Calculated properties

r2SCAN predicts that PtNi₄Ca₂As₃ (P4̄m2, tetragonal) has a width of hyperbolic range of 0.00 eV and a mean interband ε2 from 800 to 2500 nm of 26.

r2SCAN+rVV10 gives BiPt2Te3 (P-3m1) a width of hyperbolic range of 0.00 eV and a mean interband ε2 from 800 to 2500 nm of 43.

r2SCAN predicts that Pt₆La₂Sb (C2/m, monoclinic) has a width of hyperbolic range of 0.00 eV and a mean interband ε2 from 800 to 2500 nm of 40.

r2SCAN predicts that In₂AgBa (R3m, rhombohedral) has a width of hyperbolic range of 0.00 eV and a mean interband ε2 from 800 to 2500 nm of 21.

r2SCAN predicts that Ni₃BaSi₂ (P6₃/mmc, hexagonal) has a width of hyperbolic range of 0.00 eV and a mean interband ε2 from 800 to 2500 nm of 20.

r2SCAN+rVV10 gives La6P3TeS2 (C2/m) a width of hyperbolic range of 0.00 eV and a mean interband ε2 from 800 to 2500 nm of 3.1.

r2SCAN gives Ti2Pt2In (P42/mnm) a width of hyperbolic range of 0.00 eV and a mean interband ε2 from 800 to 2500 nm of 44.

r2SCAN gives PtRuCrMo (Pmmm, orthorhombic) a width of hyperbolic range of 0.00 eV and a mean interband ε2 from 800 to 2500 nm of 43.

r2SCAN gives Zn₃AuPdNiZr₃ (P6̄, hexagonal) a width of hyperbolic range of 0.00 eV and a mean interband ε2 from 800 to 2500 nm of 33.

r2SCAN+rVV10 gives BiInZr (P4/nmm, tetragonal) a width of hyperbolic range of 0.00 eV and a mean interband ε2 from 800 to 2500 nm of 32.

r2SCAN predicts that Au₂PtLa₅ (Pbam, orthorhombic) has a width of hyperbolic range of 0.00 eV and a mean interband ε2 from 800 to 2500 nm of 48.

r2SCAN gives In₃Rh₂NiMg₃ (P6̄2m, hexagonal) a width of hyperbolic range of 0.00 eV and a mean interband ε2 from 800 to 2500 nm of 37.

r2SCAN gives BiSnPd₂ (Pbcm, orthorhombic) a width of hyperbolic range of 0.00 eV and a mean interband ε2 from 800 to 2500 nm of 56.

r2SCAN gives Mg₅Sc (C2/m, monoclinic) a width of hyperbolic range of 0.00 eV and a mean interband ε2 from 800 to 2500 nm of 57.

r2SCAN gives BaNi3Sn2 (P63/mmc) a width of hyperbolic range of 0.00 eV and a mean interband ε2 from 800 to 2500 nm of 22.

r2SCAN gives ZnNi₂Co (Cmmm, orthorhombic) a width of hyperbolic range of 0.00 eV and a mean interband ε2 from 800 to 2500 nm of 42.

r2SCAN gives AlGa₂Zn (P4/mmm, tetragonal) a width of hyperbolic range of 0.00 eV and a mean interband ε2 from 800 to 2500 nm of 54.

r2SCAN gives In₃ZnAu₄Ba₂ (P4̄m2, tetragonal) a width of hyperbolic range of 0.00 eV and a mean interband ε2 from 800 to 2500 nm of 32.

r2SCAN predicts that Rh₂YGe₂ (P4/nmm, tetragonal) has a width of hyperbolic range of 0.00 eV and a mean interband ε2 from 800 to 2500 nm of 39.

r2SCAN gives Al₆ZnTi (P4/mmm, tetragonal) a width of hyperbolic range of 0.00 eV and a mean interband ε2 from 800 to 2500 nm of 70.

r2SCAN predicts that BiPd₄Sr₂As₃ (P4̄m2, tetragonal) has a width of hyperbolic range of 0.00 eV and a mean interband ε2 from 800 to 2500 nm of 36.

r2SCAN gives Al₅Cu₅Sr₂ (Amm2, orthorhombic) a width of hyperbolic range of 0.00 eV and a mean interband ε2 from 800 to 2500 nm of 36.

r2SCAN predicts that Sr2CuZn4Ga3 (P-4m2) has a width of hyperbolic range of 0.00 eV and a mean interband ε2 from 800 to 2500 nm of 36.

r2SCAN gives GaAg₄Sr (Cmmm, orthorhombic) a width of hyperbolic range of 0.00 eV and a mean interband ε2 from 800 to 2500 nm of 24.

r2SCAN gives Ca3Zn3Ga8 (Immm) a width of hyperbolic range of 0.00 eV and a mean interband ε2 from 800 to 2500 nm of 41.

r2SCAN predicts that Ag₃PtY₄ (P4/mmm, tetragonal) has a width of hyperbolic range of 0.00 eV and a mean interband ε2 from 800 to 2500 nm of 25.

r2SCAN predicts that Ni2PdSb (Pmmn) has a width of hyperbolic range of 0.00 eV and a mean interband ε2 from 800 to 2500 nm of 21.

r2SCAN predicts that PdGe (P6₃/mmc, hexagonal) has a width of hyperbolic range of 0.00 eV and a mean interband ε2 from 800 to 2500 nm of 26.

r2SCAN gives ZnAg₅Mg₄ (P4/mmm, tetragonal) a width of hyperbolic range of 0.00 eV and a mean interband ε2 from 800 to 2500 nm of 12.

r2SCAN gives Pt₂Mo (I4/mmm, tetragonal) a width of hyperbolic range of 0.00 eV and a mean interband ε2 from 800 to 2500 nm of 62.

r2SCAN+rVV10 predicts that Y3SbTe2 (P-3m1) has a width of hyperbolic range of 0.00 eV and a mean interband ε2 from 800 to 2500 nm of 1.2.

r2SCAN predicts that Ga₈Zn₂Cu (C2/m, monoclinic) has a width of hyperbolic range of 0.00 eV and a mean interband ε2 from 800 to 2500 nm of 81.